First-principles data

w-boron nitride [P63mc, #186], uniaxially strained by +3% along [0001], zero transverse strain
functional: DFT-LDA
hole mass (harmonic mean over directions): 0.737 m_e
energy relative to the unstrained cell: 16.36 meV/atom
uniaxial stress, positive in tension: 29.26 GPa

W3MoS4Se4 [Pm, #6], -0.75% [010] uniaxial strain
functional: PBE+D3(BJ)
hole mass (harmonic mean over directions): 0.803 m_e
energy relative to the unstrained cell: 0.738 meV/atom
uniaxial stress, positive in tension: -1.627 GPa

W4S7Se [Pm, #6]
functional: PBE+D3(BJ)
hole mass (harmonic mean over directions): 0.658 m_e

InAl2PAs2 [I-4m2, #119], at 2 GPa
functional: PBE+D3
hole mass (harmonic mean over directions): 0.213 m_e

SnSiO4 [P21/c, #14], under biaxial strain of +1.2% in the (001) plane
functional: DFT (PBEsol)
hole mass (harmonic mean over directions): 1.439 m_e
energy relative to the unstrained cell: 3.106 meV/atom
mean in-plane stress, positive in tension: 4.516 GPa

Ag3CuI4 [P-43m]
functional: GFN1-xTB (tight binding)
hole mass (harmonic mean over directions): 0.710 m_e

WMo3S8 [Pmm2], +2% biaxial strain in the (010) plane
functional: r2SCAN+rVV10
hole mass (harmonic mean over directions): 0.652 m_e
energy relative to the unstrained cell: 12.38 meV/atom
mean in-plane stress, positive in tension: 5.494 GPa

HgBe3S4 [Pm], at 4.5 GPa
functional: DFT (r2SCAN)
hole mass (harmonic mean over directions): 0.633 m_e

InS, sheet
functional: r2SCAN+D4
remark: doubtful
hole mass (harmonic mean over directions): 3.679 m_e

Li2TaAsO6 [R-3]
functional: DFT (PBEsol)
hole mass (harmonic mean over directions): 2.214 m_e
shear modulus (Hill average): 115.6 GPa
Young's modulus (Hill average): 283.4 GPa
elastic constant C11: 311.2 GPa
elastic constant C12: 57.53 GPa

CsRbGe2Cl6 [P4/mmm, #123]
functional: DFT (PBEsol)
hole mass (harmonic mean over directions): 0.058 m_e

GaSBr [Pmmn, #59]
functional: DFT (PBEsol)
hole mass (harmonic mean over directions): 0.655 m_e